Q: What does r2SCAN give for Ti at the fcc Ir Σ5 (210)[001] symmetric tilt GB (solute at the most compressed Ir site of the GB, 1 atom per 0.83 nm²) (remark: this method missed its lab check)?
A: The segregation energy from a substitutional site in bulk Ir (negative if bound) is 0.09 eV.

Task: estimate the r2SCAN result for F at the Ir/TiN coincidence phase boundary with (111) planes facing each other and N-terminated TiN (solute in place of Ir, 1.2 Å away from the interface plane, areal density one solute per 1.02 nm², 16:13 cell matching, rotation angle 13.9°, TiN in-plane strains of 0.8% and 0.8%) (remark: not checked against measurements; an idealized interface, with no sites tried inside the TiN; the solute relaxes over 1 Å off that site).
Answer: segregation energy from a substitutional site in bulk Ir (negative if bound) -3.37 eV

Q: What does r2SCAN give for Cl segregant at the Ta-terminated Ir(111)/WC-type TaN(0001) coincidence interface (substituting on the most open Ir site, one solute atom per 1.02 nm², matched at 16:13 surface cells, rotated by 13.9°, TaN strained by 2.7% and 2.7%) (remark: not checked against measurements; an idealized interface, with no sites tried inside the TaN)?
A: The segregation energy from a substitutional site in bulk Ir (negative if bound) is -1.12 eV.

Q: What does r2SCAN give for interfacial Ti in the Ir(111)/Si3N4(0001) coincidence interface (beta polymorph of Si3N4) (solute in place of Ir, 1.0 Å away from the interface plane, areal density one solute per 1.60 nm², 25:3 cell matching, rotation angle 30°, Si3N4 in-plane strains of 3.2% and 3.2%) (remark: not checked against measurements; an idealized interface, with no sites tried inside the Si3N4)?
A: The segregation energy from a substitutional site in bulk Ir (negative if bound) is -0.47 eV.

Q: What does PBEsol give for oxygen at the coincidence interface of iridium (111) with silicon-terminated 3C-SiC(111) (0.77 nm² of interface per solute atom, surface cell ratio 4:3, relative rotation 30°, residual SiC strain 1.9% / 1.9%) (remark: not checked against measurements; an idealized interface, with no sites tried inside the SiC)?
A: The segregation energy from a substitutional site in bulk Ir (negative if bound) (most stable site) is -2.57 eV.